Task: estimate the r2SCAN on HSE06 geometries result for the S_N-Hf_Al associate in AlN (charge +1, spin 1/2, about Cs symmetry, nucleus: Al with 3 N at 1.85 to 1.86 Å and 1 S at 2.21 Å, 3.75 Å from the atom with the most spin, mean of 2 alike).
Answer: e²qQ/h of ²⁷Al 11.8 MHz and N↑ − N↓ in the atom's Voronoi cell 0.009 electrons

Task: estimate the HSE06 result for the V_O-Zn_Al associate in corundum (Al2O3) (charge +2, spin 1/2, about C1 symmetry, nucleus: Al with 6 O at 1.84 to 2.00 Å, 1.87 Å from the atom with the most spin).
Answer: e²qQ/h of ²⁷Al 2.33 MHz, η 0.59, N↑ − N↓ in the atom's Voronoi cell -0.003 electrons, atomic s spin population ρs (PAW sphere) -0.001 electrons and atomic p spin population ρp (PAW sphere) -0.001 electrons